First-principles data

Calculations on atomic O adsorbed on Mo(110) precovered with 1.1 C6H6 per nm² (1.75 nm² cell) with optB88-vdW//rev-vdW-DF2 (remark: the same calculation in rev-vdW-DF2 missed its lab check on clean surfaces; the clean surface's cell may differ in width) yield a change in adsorbate binding energy from the clean surface (positive = weakened, negative = strengthened) of -0.04 eV.
Calculations on the substitutional-interstitial Cu-H pair (Cu on the Al site) in Al in #225 (supercell with 108 lattice sites) with RPBE on rescaled r2SCAN geometries (remark: not checked against measurements; takes r2SCAN's k-mesh correction, which is too large for this functional; only an order of magnitude, with no vibrational entropy) yield a log₁₀ K_eq for the pairing reaction X + Y ⇌ XY at 100 °C (dilute limit, concentrations normalized per host atom) of 1.7 and a log₁₀ K_eq for the pairing reaction X + Y ⇌ XY at 400 °C (dilute limit, concentrations normalized per host atom) of 1.6.
With CCSD(T)//ωB97X-D3(BJ), we obtain for the reaction B(CF3)(g) + e⁻ → B⁺(g) + CF3⁻(g) + e⁻ (remark: not checked against measurements) a thermochemical threshold E_th(0 K) of 9.85 eV.
Calculations on one H atom captured by and sitting in an O vacancy of amorphous InGaZnO4 (q = +1, H–In = 1.97 and 2.25 Å, nearest O at 2.64 Å from H) with DFT-r2SCAN (remark: a learned potential made the glass; this method's wavenumbers just missed their lab check) yield a highest harmonic wavenumber of H of 1107 cm-1 and a Bader charge on H of -0.52 e.
Calculations on GaN in #186 (hexagonal wurtzite, shear plane (11-22), shear direction [-1-123], cell otherwise free to deform) with DFT-PBEsol (remark: not checked against measurements) yield an engineering shear strain γ at the ideal shear strength of 26.2 %.
Calculations on the Pd(001)/P4mm-PbTiO3(001)/Pd(001) junction in short circuit (16 cation planes thick, ending in TiO2 below and PbO above, fcc Pd strained to fit the film, abrupt single-domain model, polarized toward the top interface, at the interface that the polarization points away from) with r2SCAN+rVV10 (remark: not checked against measurements) yield a d_int (last cation plane of the film to first plane of the electrode) of 2.37 Å, an intralayer buckling of the electrode's 1st layer of 0.00 Å, a total Bader charge in the interface-side half of the electrode slab of 1.81 e/nm², a ⟨q_Bader⟩ of the film's outermost O atoms of -1.12 e and a Δz_max of the film's O beyond its outermost cations of 0.31 Å.
Calculations on RuO4 adsorbed on a full inhibitor layer of butylamine (bound by BuNH2 → C4H10N* + ½ H2; 5.6 per nm²) on clean (100) surface of TiN (lateral cell area: 1.78 nm²) with rev-vdW-DF2//r2SCAN+rVV10 (remark: not checked against measurements; its electronic state is in doubt) yield an adsorption energy for molecular (undissociated) adsorption, negative if favorable of -1.86 eV.
Calculations on titanium incorporated on the hafnium sublattice (Ti_Hf) in HfZrO4 in #7 (polar orthorhombic phase, Hf and Zr in alternate (001) planes, charge -2, spin 1, about C1 symmetry, nucleus: Hf with 7 O at 2.06 to 2.23 Å, 3.46 Å from the atom with the most spin) with DFT-HSE06 (remark: hardly checked against measurements for such a metal; the isotropic part lacks core polarization) yield a principal component of A(¹⁷⁷Hf) with the smallest absolute value of 3.66 MHz, a ¹⁷⁷Hf HFC principal value A_ii (second largest in magnitude) of 4.05 MHz and a hafnium-177 hyperfine interaction tensor eigenvalue farthest from zero of 4.15 MHz.
With DFT-r2SCAN, we obtain for an O atom (bonded to 3 Ga; 2.42 Å from the defect) at interstitial H (charge -1; as H on metal; nearest metals Ga at 1.7 Å, Ga at 2.0 Å, Ga at 2.2 Å, Ga at 2.7 Å and Ga at 2.9 Å) in amorphous Ga-Zn oxide (Ga:Zn = 5:1) (remark: not checked against measurements; a learned potential made the glass; usually not the lowest form at this charge; without the cell's charged background, about 0.2 eV higher per unit of positive charge; with the core hole its sign may differ) an initial-state oxygen 1s core-electron binding energy minus its mean value in the film without defects of -0.71 eV and a defect-induced initial-state shift in the O 1s binding energy of the same atom of -0.29 eV.
With HSE06-D3(BJ)//r2SCAN+rVV10, we obtain for the reaction CH3* → CH2* + H* (decomposition of an adsorbed fragment; the group's H moves to a surface Si atom that is two bonds from its site, and its C atom bonds to a surface Si atom that is bonded to its site) at the two atoms of one dimer (Si-CH3 and Si-H) on clean Si(001)-(2×1) apart from the reaction site (2.36 nm² slab cell) (remark: r2SCAN+rVV10 missed its lab check on barriers; a bare dimer is flat rather than buckled in some state; a state with two lone dangling bonds may have a lower, spin-polarized form) an activation barrier of 2.21 eV and a reverse activation barrier E_a(rev) of 1.78 eV.
Calculations on intact adsorbed O2 on clean Ru(0001) (coverage = 0.99/nm2) with r2SCAN on r2SCAN+rVV10 geometries (remark: at best metastable, as a reacted form is lower) yield a Φ_(surface+adsorbate) of 5.31 eV.
Calculations on an O atom (bonded to 3 In and 1 Zn; 2.69 Å from the defect) at an O vacancy (charge +2; the missing O was bonded to 3 In and 1 Ga; nearest metals Ga at 2.1 Å, In at 2.5 Å, In at 2.5 Å, In at 2.7 Å and In at 3.3 Å) in amorphous In-Ga-Zn oxide (In:Ga:Zn = 3:1:1) with LAK on r2SCAN geometries (remark: such values missed their lab check; a learned potential made the glass) yield a ¹⁷O quadrupole coupling constant (C_Q) of -3.31 MHz.
Calculations on the CH3CH2OH* + Cl* → CH3CH2O* + HCl* step on the (111) surface of Rh with optB88-vdW//rev-vdW-DF2 (remark: not checked against measurements) yield a reaction energy with each species adsorbed separately of 1.24 eV.
With DFT-r2SCAN, we obtain for orthorhombic antipolar HfO2 (space group No. 61, Pbca) containing cobalt on 9.38% of its cation sites and charge-balancing oxygen vacancies on 4.69% of its O sites (fully relaxed, single Hf29Co3O61 SQS) (remark: not checked against measurements) a shortest axis of the pseudocubic unit cell of 5.021 Å, an intermediate edge length of the pseudocubic cell of 5.081 Å and a longest pseudocubic lattice parameter of 5.178 Å.
Calculations on a shorted TaN/HfO2/TaN ferroelectric capacitor (Pca21 film, all layers (001)-oriented) (film: 8 cation layers, electrodes: rock-salt TaN strained to film, model: abrupt and single-domain, P reference: cubic fluorite, layer numbering: from the interface P points away from) with r2SCAN+rVV10 (remark: not checked against measurements; the electrode is strained by up to 6.4%; an electrode reconstructed) yield a mean cation Bader charge q_Bader in cation plane 1 of 2.49 e, a mean cation Bader charge q_Bader in cation plane 2 of 2.66 e, a mean cation Bader charge q_Bader in cation plane 3 of 2.66 e, a mean cation Bader charge q_Bader in cation plane 4 of 2.66 e, a mean cation Bader charge q_Bader in cation plane 5 of 2.66 e and a mean cation Bader charge q_Bader in cation plane 6 of 2.66 e.
With RPBE on rescaled PBEsol geometries, we obtain for the (4 3 -1) facet of RuAl in #221 (miscut from (110), without reconstruction) (remark: not checked against measurements) a work function Φ of 4.51 eV.